DFT results

| formula | space group | system | functional | remark | result |
|---|---|---|---|---|---|
| HfO2 (polar orthorhombic Pca2₁) doped with Pb on 3.12% of the cation sublattice and charge-balanced by vacancies on 1.56% of O sites | - | cell and ions relaxed to zero stress, single Hf31PbO63 SQS cell | r²SCAN | not checked against measurements | cell parameter a 5.263 Å; b-axis lattice parameter 5.028 Å; lattice parameter c 5.077 Å |
| gas-phase dissociative ionization e⁻ + Si(vinyl)F2 → SiF2 + C2H3⁺ + 2 e⁻ | - | - | ωB97M-V//ωB97X-D3(BJ) | not checked against measurements | thermochemical onset at 0 K 10.38 eV |
| hydrogen-passivated Si(100)-2×1 surface with a single H on every dimer atom | - | C atom (in C7H10Ru; bonded to 2 H and 2 C) of the adsorbed product of the step Si-H* + Ru(EtCp)(dmpd) → Si-Ru(EtCp)* + Hdmpd (dmpd = 2,4-dimethylpentadienyl), coverage = 0.85/nm2 | r2SCAN ΔSCF on r2SCAN+rVV10 geometries | its lab check passed, but had no case like this; the product may have lower forms | BE(C 1s) relative to E_vac of the surface prior to adsorption (single-line experimental calibration) 290.21 eV |
| a Ga dangling bond (backed by two As and one O) near the interface of Al2O3 on Ga-terminated GaAs(001) | - | 0.8 Å into the GaAs from interface 1, the upper cation-terminated (001) face of GaAs against Al2O3, total charge +1, reaction: Ga-H + H in a bond of the channel → bare Ga + H2 | r²SCAN | one path at one site in one model; the bonds that change differ from those named; the reactants have a lower arrangement; not checked against measurements | energy of the initial configuration referenced to the lone neutral dangling bond, a free H2 molecule and a hole at the GaAs VBM -0.37 eV |
| O vacancy near the interface of a HfO2 and SiO2 bilayer on Si(001), HfO2 outermost | - | 0.5 Å into the amorphous SiO2 from interface 2, the first interface of SiO2 with HfO2, at a site bonded to 2 Hf + 1 Si | TASK | one site in one model; a metastable level in HSE06; a nearby site is lower; a lower state of another sort isn't counted; the same calculation in HSE06 missed its lab check | E(+1/0) − EV, with EV of Si 0.04 eV |
| BiCl3 on an otherwise clean Cu(111) surface | - | coverage 1.14 per nm², reacted: split into Bi (on Cu) and 3 × Cl (on Cu), 3 Bi-Cl bonds opened | vdW-DF2 | the same calculation in r2SCAN+rVV10 missed its lab check; other products may be lower | energy of reactive adsorption from the gas phase, negative for exothermic adsorption -1.91 eV |
| antipolar o-ZrO2 (Pbca) doped with 3.12 cat.% Ta and with N on 1.56% of the anion sites | - | cell and ions relaxed to zero stress, single Zr31TaO63N SQS cell | GGA-PBEsol | not checked against measurements | shortest lattice parameter of the pseudocubic cell 5.018 Å; intermediate pseudocubic lattice parameter 5.070 Å; pseudocubic long-axis length 5.243 Å |
| β-gallium sesquioxide | #12 | Ta_Ga, Wyckoff letter i, multiplicity 4, bonded to 6 O, mean bond length 2.00 Å | HSE | a lower state may be missing; spin-orbit coupling matters here, and is left out; less sure for a partly filled d or f shell; the host's gap may be too narrow | ε(2+/1+) − Ev 3.83 eV; Ec − ε(2+/1+) 0.40 eV |
| the gas-phase dissociative electron attachment e⁻ + Zr(MeCp)(OMe) → Zr(OMe) + MeCp⁻ | - | - | B2GP-PLYP-D3(BJ)//ωB97X-D3(BJ) | not checked against measurements; spin-contaminated | thermochemical onset at 0 K 2.94 eV |
| Ge | Fd-3m | B on Ge's site at the intrinsic stacking fault on (111), charge 0, with its carrier, as in a heavily doped crystal, relative to its site in the bulk | HSE06 on r2SCAN geometries (VASP) | not checked against measurements; the cell has little or no gap | site energy at 0.4 Å from the fault center (hexagonal stacking) 0.030 eV; site energy at 2.9 Å from the fault center (hexagonal stacking) 0.026 eV; relative energy of the site with local cubic stacking at a distance of 3.7 Å from the middle of the fault -0.016 eV |
| clean W(110) | - | tetrakis(dimethylamido)hafnium adsorbed on a full inhibitor layer of butyl(dimethylamino)dimethylsilane (bound by SiMe2(nBu)(NMe2) → SiC8H20N* + ½ H2; 2.0 per nm²), less one molecule per cell,, A = 1.48 nm², P = 10 Pa | transition-state theory on r2SCAN+rVV10 | not checked against measurements; with estimated vibrations | base-10 logarithm of the equilibrium fractional coverage of the intact adsorbate at 250 °C, without reactions -7.7 |
| surface reaction AlH2_ads → AlH_ads + H_ads on Al3Sc(111), Al/Sc termination | - | - | rev-vdW-DF2 | this method missed its lab check | barrier height from the adsorbed reactant to the transition state 0.48 eV |
| Cu2HfIn | #225 | - | r²SCAN | not checked against measurements | spin-summed Fermi surface area 24.3 Å⁻²; vF (Fermi-surface average) 8.00 ×10⁵ m/s; DOS at EF 0.302 states/(eV atom) |
| reaction of water with Si(SiH3)3-Br (a cluster model for silicon previously etched with a halogen) that breaks the Si-Br bond in aqueous solution | - | microsolvated by 3 additional waters, in pure water, associative channel | DLPNO-CCSD(T)/CBS//B3LYP-D4 plus ωB97M-V/SMD solvation | this method missed its lab check; no saddle was found, so a constrained structure stands in for it | activation free energy from the separated reactants to the first transition state (Si–O bond formation) at 25 °C 25.7 kJ mol⁻¹ |
| trigonal lithium metaniobate | - | S_O | r²SCAN | - | Bader charge on S for defect charge state q = +6 2.50 e; Bader charge on S for defect charge state q = +2 -0.02 e; Bader charge on S for defect charge state q = 0 -1.04 e |
| β-Si3N4(0001) (NH2: 6.0 nm⁻², NH: 6.0 nm⁻²) | - | etch step (*N)2(*NH)SiF + HF(g) → (*N)2SiF2···*NH2 (HF adding across the Si-N back bond (to *NH); biaxially strained by +4%), 1.62 nm² slab model | HSE06-D3(BJ)//r2SCAN+rVV10 with a CCSD(T) cluster correction | not checked against measurements | ΔE_ads prior to reaction (< 0 when bound) -0.66 eV; ΔE_rxn from isolated reactants to product 0.23 eV |